Calculated properties

Q: What does rev-vdW-DF2 give for Ta(NH₃)Br(ads) on nitrogen-terminated ε-TaN(101̄1)?
A: The shortest interfacial Ta–N bond, adsorbate Ta to surface N is 2.03 Å, the shortest bond from adsorbate Ta to surface Ta is 2.84 Å, the Ta–Br bond distance in the adsorbate is 2.51 Å, the Ta–N bond distance in the adsorbate is 2.30 Å and the N–H bond distance in the adsorbate is 1.03 Å.